Calculated properties

DFT-r2SCAN run on Ni3Ti3GeSi2 (space group P-62m, no. 189), (10-10) facet, 21.0 Å thick finished: mean nearest-neighbour (NN) spacing = 2.403 Å, vertical distance between the film's topmost and bottommost nuclei = 20.04 Å, shortest nearest-neighbor distance = 2.272 Å
DFT-PBEsol run on AgSr2 (space group C2/m, no. 12), (001) facet, 15.0 Å thick finished: mean nearest-neighbour (NN) spacing = 3.093 Å, vertical distance between the film's topmost and bottommost nuclei = 13.70 Å, shortest nearest-neighbor distance = 2.834 Å
r2SCAN+D3(BJ) run on AgSeO3 (space group P21/m), sheet, 2 layers finished: mean nearest-neighbour (NN) spacing = 1.797 Å, distance between the outermost atomic planes = 12.19 Å, mean spacing of neighbouring layers = 7.358 Å
DFT-r2SCAN run on WCoSr2O6 (space group I4/m, no. 87), (100) facet, 8.3 Å thick (remark: not the ground state) finished: mean nearest-neighbour (NN) spacing = 1.977 Å, vertical distance between the film's topmost and bottommost nuclei = 7.938 Å, shortest nearest-neighbor distance = 1.780 Å
DFT-r2SCAN run on Pd6InBi2 (space group P-62m), (10-10) surface, 19.5 Å film finished: mean nearest-neighbour (NN) spacing = 2.720 Å, vertical distance between the film's topmost and bottommost nuclei = 17.64 Å, shortest nearest-neighbor distance = 2.674 Å
DFT-r2SCAN run on antifluorite Mg2Ge (space group Fm-3m, no. 225), (110) facet, 11.2 Å thick finished: mean nearest-neighbour (NN) spacing = 2.721 Å, vertical distance between the film's topmost and bottommost nuclei = 9.123 Å, shortest nearest-neighbor distance = 2.683 Å
DFT-r2SCAN run on Mo3TaTi (space group Fmm2, no. 42), (010) facet, 4.5 Å thick finished: mean nearest-neighbour (NN) spacing = 2.509 Å, vertical distance between the film's topmost and bottommost nuclei = 2.306 Å, shortest nearest-neighbor distance = 2.407 Å
DFT-r2SCAN run on NiIr4W5 (space group P4/mmm, no. 123), (101) facet, 10.8 Å thick finished: mean nearest-neighbour (NN) spacing = 2.619 Å, vertical distance between the film's topmost and bottommost nuclei = 10.00 Å, shortest nearest-neighbor distance = 2.507 Å
DFT-HSE06 run on Y2ScN3 (space group P-3m1), (11-20) surface, 10.0 Å film finished: mean nearest-neighbour (NN) spacing = 2.188 Å, vertical distance between the film's topmost and bottommost nuclei = 8.408 Å, shortest nearest-neighbor distance = 2.089 Å
DFT-r2SCAN run on VTaGe (space group P4/nmm, no. 129), (100) facet, 5.4 Å thick finished: mean nearest-neighbour (NN) spacing = 2.552 Å, vertical distance between the film's topmost and bottommost nuclei = 3.877 Å, shortest nearest-neighbor distance = 2.456 Å
r2SCAN+D3(BJ) run on ZrSeTe (space group C2/m, no. 12), atomically thin sheet, number of layers: 1 finished: mean nearest-neighbour (NN) spacing = 2.754 Å, distance between the outermost atomic planes = 3.618 Å, a-axis length = 3.903 Å, unit-cell parameter b = 6.747 Å
DFT-r2SCAN run on CaAuGa (space group Imm2), (100) surface, 4.5 Å film finished: mean nearest-neighbour (NN) spacing = 2.752 Å, vertical distance between the film's topmost and bottommost nuclei = 2.599 Å, shortest nearest-neighbor distance = 2.603 Å
DFT-PBEsol run on MgZrSb, (100) film, about 11 Å thick (on the ordered crystal's own axes), with Zn for the outermost Mg finished: mean nearest-neighbour (NN) spacing = 2.923 Å, distance between the outermost atomic planes = 8.825 Å, minimum distance d_min from a substitution site to any atom in the rest of the slab = 2.903 Å
DFT-r2SCAN run on InAu2La (space group P6_3/mmc, no. 194), (11-20) facet, 12.0 Å thick finished: mean nearest-neighbour (NN) spacing = 2.960 Å, vertical distance between the film's topmost and bottommost nuclei = 9.835 Å, shortest nearest-neighbor distance = 2.891 Å
DFT-r2SCAN run on In5NP2Sb2 (space group R3m, no. 160), (11-20) facet, 4.2 Å thick finished: mean nearest-neighbour (NN) spacing = 2.462 Å, vertical distance between the film's topmost and bottommost nuclei = 3.376 Å, shortest nearest-neighbor distance = 2.078 Å
DFT-PBEsol run on AuKBr3, (100)-oriented film, thickness t ≈ 11 Å (ordered-cell indices), I substitution at the outermost Br sites finished: mean nearest-neighbour (NN) spacing = 2.654 Å, distance between the outermost atomic planes = 10.95 Å
DFT-r2SCAN run on NbZr3C2N2 (space group R-3m, no. 166), (11-20) facet, 8.1 Å thick finished: mean nearest-neighbour (NN) spacing = 2.175 Å, vertical distance between the film's topmost and bottommost nuclei = 6.404 Å, shortest nearest-neighbor distance = 2.069 Å
DFT-r2SCAN run on Bi2PdY6 (space group P-62m, no. 189), (10-10) facet, 14.5 Å thick finished: mean nearest-neighbour (NN) spacing = 3.054 Å, vertical distance between the film's topmost and bottommost nuclei = 12.78 Å, shortest nearest-neighbor distance = 2.829 Å
DFT-r2SCAN run on Ti2TaMn (space group P4/mmm), (110) surface, 16.8 Å film finished: mean nearest-neighbour (NN) spacing = 2.590 Å, vertical distance between the film's topmost and bottommost nuclei = 14.67 Å, shortest nearest-neighbor distance = 2.460 Å
DFT-r2SCAN run on VAu2BaSe4 (space group I222, no. 23), (010) facet, 7.8 Å thick finished: mean nearest-neighbour (NN) spacing = 2.505 Å, vertical distance between the film's topmost and bottommost nuclei = 7.069 Å, shortest nearest-neighbor distance = 2.353 Å
DFT-PBEsol run on CoMoNbTi (space group Imm2, no. 44), (100) facet, 8.0 Å thick finished: mean nearest-neighbour (NN) spacing = 2.501 Å, vertical distance between the film's topmost and bottommost nuclei = 6.299 Å, shortest nearest-neighbor distance = 2.390 Å
DFT-PBEsol run on V2NiS4 (space group C2/m, no. 12), (001) facet, 10.4 Å thick finished: mean nearest-neighbour (NN) spacing = 2.170 Å, vertical distance between the film's topmost and bottommost nuclei = 9.850 Å, shortest nearest-neighbor distance = 2.105 Å
DFT-PBEsol run on NiSc2As, (010)-oriented film, thickness t ≈ 9 Å (ordered-cell indices), Pd substitution at the outermost Ni sites finished: mean nearest-neighbour (NN) spacing = 2.589 Å, distance between the outermost atomic planes = 7.630 Å, minimum distance d_min from a substitution site to any atom in the rest of the slab = 2.562 Å
DFT-HSE06 run on GaAg2BS4 (space group I-4, no. 82), (100) facet, 13.7 Å thick finished: mean nearest-neighbour (NN) spacing = 2.124 Å, vertical distance between the film's topmost and bottommost nuclei = 13.52 Å, shortest nearest-neighbor distance = 1.877 Å